- ZnGaAsS in #160, temperature: 300, mass of: Ga, mass: 27.0: Boltzmann equation in r²SCAN+rVV10, with Ga's mass set to 27 relative coherence contribution to the lattice thermal conductivity at 300 K (BTE, r2SCAN, one element's mass changed) 0.00 %, four-phonon scattering fraction for heat-carrying modes at 300 K from the Boltzmann transport equation with r2SCAN and an altered atomic mass for one element 12.0 %, κ-weighted median phonon MFP at 300 K with mass substitution on one element (Boltzmann transport, r2SCAN meta-GGA) 224.6 nm, lattice thermal conductivity along the a axis at 300 K from the Boltzmann transport equation in r2SCAN with the atomic mass of one element changed 23.01 W/m-K, κl,b (300 K, BTE, r2SCAN, mass substitution on one element) 23.01 W/m-K, c-axis lattice thermal conductivity at 300 K from the Boltzmann transport equation in r2SCAN with the atomic mass of one element altered 21.27 W/m-K
- Ga3SiCN3 in Pm: an optimally tuned hybrid with spin-orbit coupling calculated energy band gap 4.3 eV
- Ti5Ir3 in #123: DFT-r2SCAN G 76 GPa, Young's modulus E 202 GPa
- Ba3Ir2O9 in #167, j: 1.2, double counting: following, kelvin: 600: r²SCAN+DMFT at 600 K with J = 1.2 eV relative DMFT spectral weight of the magnetic ions at the poorer gap edge (taken as 0 for no gap or a gap set by a wide band) 36 %
- VW4O12 in Fmm2: r²SCAN+U volume 12 Å³ per atom
- Lu6Mn23 in #225: r²SCAN+DMFT at 600 K with a fixed double counting, paramagnetic, from the conductivity under 0.5 eV plasma energy from the DMFT conductivity integrated up to 0.5 eV 3.81 eV
- A15 W3Si: DFT-r2SCAN K0 297 GPa
- PtVO3 in #2: r²SCAN+U MFP above which phonons contribute half of κL at 300 K from the Boltzmann transport equation with r²SCAN+U 67.8 nm, 4-phonon to total scattering rate ratio τ_4ph⁻¹/τ_tot⁻¹ for heat-carrying modes (phonon BTE, r2SCAN+U, 300 K) 5.7 %
- ordered HgTe0.75S0.25 in #115: DFT-r2SCAN formation energy from the elements -0.2 eV atom⁻¹
- HfTaSe in #129: optB86b-vdW exfoliation energy per unit area 35.4 meV Å⁻²
- TiMoNi6 in #25: DFT-r2SCAN r2SCAN electron-phonon resistivity at 300 K in the lowest-resistivity direction, including any SOC correction 23.13 μΩ-cm
- NaTlTe in P4/nmm, (101) surface: r²SCAN+rVV10 ionization potential 3.9 eV
- MgSb4O9 in #13: DFT-HSE06 formation energy from the elements -1.5 eV atom⁻¹
- KBa2Bi3O9 in #164: DFT-r2SCAN K0 121 GPa
- BaAu2GeSe4 in #20: r²SCAN+rVV10 G 14 GPa, Young's modulus E 36 GPa
- hexagonal MnPtGa in P63/mmc: DFT-r2SCAN formation energy from the elements -0.7 eV atom⁻¹